DFT results

## NbWMo2 in F-43m, Ti substituting for W, 1 in 8
BEEF-vdW results
average DOS within approximately ±0.4 eV of the Fermi level: 0.562 states/eV per atom

## Pt$_{4}$Ni$_{4}$Ga, (100) film, about 8 Å thick (on the ordered crystal's own axes), with Fe for the outermost Ni
DFT (r2SCAN) results
calculated band gap E$_{g}$: 0.0 eV

## NiCu3 in Pmmn
r2SCAN+rVV10 results
average DOS within approximately ±0.2 eV of the Fermi level: 0.423 states/eV per atom

## Sr$_{5}$PtAg$_{2}$ in No. 2
DFT (LDA) results
average DOS within approximately ±0.4 eV of the Fermi level: 0.561 states/eV per atom

## MnFe$_{3}$Ni$_{8}$ in No. 69
hybrid DFT (HSE06) results
calculated band gap E$_{g}$: 0.0 eV

## Pb$_{2}$Sn$_{2}$S$_{3}$Se in No. 166
HISS results
calculated direct band gap: 0.365 eV

## Mg$_{5}$Rh$_{4}$Ga$_{2}$ in No. 2
hybrid DFT (HSE06) results
average DOS within approximately ±0.4 eV of the Fermi level: 0.213 states/eV per atom

## CdSnO$_{2}$ in No. 11, (100) surface plane, 11.9 Å film
DFT (r2SCAN) results
VBM depth below vacuum: 4.5 eV

## In$_{4}$GaP$_{2}$As$_{3}$ in No. 5
DFT-PBEsol results
Debye temperature Θ$_{D}$ from the average sound velocity: 275.5 K

## Pd6AuAg in P4/mmm, Ni substituting for Pd (next to 4 Ag and 8 Pd), 1 in 24
DFT-PBEsol results
energy of substitution: 0.4 eV

## CdIn$_{2}$S$_{2}$Se$_{2}$ in No. 5, aluminum-on-indium substitution (site 1 of 2), 1 in 10
hybrid DFT (HSE06) results
calculated largest energy gap near the Fermi level: 2.238 eV
calculated energy separation between the highest filled and lowest empty states: 2.238 eV
experimental value: undoped CdIn2S2Se2 (phase not stated): band gap = 1.95 eV (298 K)

## CaMgGe in Pnma, (100) surface, 7.4 Å film
MACE-MPA-0+D3(BJ) (machine-learned potential) results
surface energy σ: 1.1 J m⁻²

## K3PtH5 in P4/mbm, Au substituting for Pt, 1 in 4
TASK results
net magnetic moment of the simulation cell (spin only): 1 μB
highest spin magnetic moment among all atomic sites: 0.076 μB

## Ni6AgS8 in R-3
DFT (LDA) results
average DOS within approximately ±0.4 eV of the Fermi level: 0.587 states/eV per atom

## BiTeS in No. 12
DFT-PBEsol results
remark: doubtful: the k-mesh, or the interpolation on it, may be too coarse
softest optical mode frequency at q = 0 (negative if unstable): 26.18 cm-1

## Sc$_{5}$SbSe$_{5}$ in No. 12, (100) surface plane, 5.8 Å film
DFT-PBEsol results
surface energy σ: 1.5 J m⁻²

## ScTi2VO6 in R3
hybrid DFT (HSE06) results
remark: doubtful
highest spin magnetic moment among all atomic sites: 2.441 μB

## VWGeSi3 in Amm2, Hf substituting for W, 1 in 6
DFT (LDA) results
remark: doubtful: it includes the strain energy of another functional's geometry
energy of substitution: 0.2 eV

## Mo$_{3}$N$_{2}$ in No. 167
DFT-PBEsol results
V/N: 11 Å3/atom

## BaCaGa in P4/nmm
DFT-PBEsol results
compression modulus: 22 GPa

## Nb$_{2}$V$_{2}$CN$_{3}$ in No. 156, (11$\bar{2}$0) surface plane, 7.2 Å film
DFT-PBEsol results
WF: 3.9 eV

## Li$_{3}$SbNi$_{2}$O$_{6}$ in No. 12, (010) surface plane, 8.9 Å film
PBEsol+DMFT results
maximum PM-phase persistent d-shell moment: 1.882 μB
largest instantaneous d-electron local moment: 1.915 μB

## Sr$_{2}$SbBr in No. 141
DFT-PBEsol results
reciprocal of the direction-averaged inverse hole effective mass: 0.346 m_e
arithmetic mean of the Voigt and Reuss shear moduli: 17.49 GPa
aggregate Young's modulus Y (VRH): 43.31 GPa
elastic modulus C$_{11}$: 80.13 GPa
elastic modulus C$_{12}$: 10.39 GPa

## SrMgSn in No. 62, (001) surface plane, 8.7 Å film
TM results
E$_{vac}$ − E$_{CBM}$: 2.3 eV

## Ru$_{5}$Ir in No. 189, (10$\bar{1}$0) surface plane, 12.1 Å film
DFT (r2SCAN) results
surface energy σ: 3.7 J m⁻²

## hexagonal dilithium peroxide in No. 194, copper-on-lithium substitution (site 2 of 2), 1 in 16
DFT-PBEsol results
remark: doubtful: the moment doesn't fit the electron count, so bands are partly filled on this k-mesh
net magnetic moment of the simulation cell (spin only): 1.229 μB
highest spin magnetic moment among all atomic sites: 0.187 μB

## IrGeSe in No. 4
DFT-PBEsol results
reciprocal of the direction-averaged inverse hole effective mass: 0.671 m_e
arithmetic mean of the Voigt and Reuss shear moduli: 89.01 GPa
aggregate Young's modulus Y (VRH): 223.3 GPa
ν$_{VRH}$: 0.254
longitudinal sound speed in the polycrystalline material: 5.019 km/s

## Li$_{4}$MoO$_{5}$ in No. 2, bromine-on-oxygen substitution (site 2 of 5), 1 in 20
DFT-PBEsol results
calculated largest energy gap near the Fermi level: 2.329 eV
calculated energy separation between the highest filled and lowest empty states: 0.429 eV

## ZrSnS$_{4}$, bismuth-on-tin substitution in a sheet, 1 in 6
AM05 results
WF: 6.6 eV

## Fr$_{2}$PtI$_{6}$, (111) film, about 13 Å thick (on the ordered crystal's own axes), with Rb for the outermost Fr
DFT-PBEsol results
E$_{vac}$ − E$_{CBM}$: 4.8 eV

## La2AgIn3 in P3m1, (11-20) surface, 4.9 Å film
DFT (r2SCAN) results
surface energy σ: 1.0 J m⁻²

## ordered Sn$_{0.25}$Ge$_{0.75}$Se$_{2}$ in No. 5, neutral germanium-site vacancy (site 2 of 2), 36-atom cell
DFT (LDA) results
calculated largest energy gap near the Fermi level: 0.883 eV
calculated energy separation between the highest filled and lowest empty states: 0.883 eV